Computed values

crystal	space group	system	functional	remark	result
cubic strontium metasilicate	Pm-3m	Nb replacing Si, 1 out of 8	vdW-DF2	-	net spin magnetic moment per cell 0.998 μB; largest local spin magnetic moment μ_spin 0.726 μB
rhombohedral Al3B2As5	R3m	neutral vacant B site (site 2 of 2), cell size N_atoms = 70	AM05	doubtful: the cells may differ in a second way, such as a distortion that only some of them made, so their differences needn't come from the stated change	calculated largest energy gap near the Fermi level 0.203 eV
tetragonal ScCu6Si2	P4/mmm	neutral O at an interstitial site, pure-element reservoirs, 36-atom supercell	DFT-r2SCAN	-	defect formation energy -1.59 eV
(010) orthorhombic dicadmium stannate surface	Pbam	9.9 Å thick layer	DFT-PBEsol	-	surface formation energy 0.92 J/m^2
SnTiO3	P21/m	-	DFT-HSE06	-	shortest interatomic distance 1.760 Å
(10-10) trigonal Mg3RhAg2 surface	P-3m1	7.8 Å thick layer	DFT-r2SCAN	doubtful	N(E) within ~0.2 eV of EF 0.359 states/eV per atom
rhombohedral Al5B2P2As5	R3m	Pb replacing Al (site 2 of 5), 1 out of 15	DFT-r2SCAN	-	energy of substitution 2.81 eV
(100) monoclinic Cd3Hg2S3Se2 surface	C2	14.1 Å thick layer	HSEsol	-	CBM depth below vacuum 4.91 eV
cubic Cr4SnS8	F-43m	-	DFT-HSE06	-	magnetic moment 0.92 Bohr magnetons per atom
rhombohedral Ba3W2O9	R-3c	Ce replacing W, 1 out of 4	DFT-PBEsol	-	unit cell dimension a 10.24 Å; unit-cell parameter c 13.71 Å; avg. dopant–NN distance (3 neighbors) 2.056 Å; ΔV/V (per-atom volumes) 2.323 %
YHfIr2	P4/mmm	Ti substituting for Hf, 1 in 8	DFT-r2SCAN	-	energy of substitution 0.45 eV
monoclinic Al3InO6	Cm	-	DFT-r2SCAN	-	hole conductivity effective mass (directional harmonic mean) 2.974 m_0; excess enthalpy over a mechanical mixture of C2/m In2O3 and C2/m Al2O3 41.89 meV per atom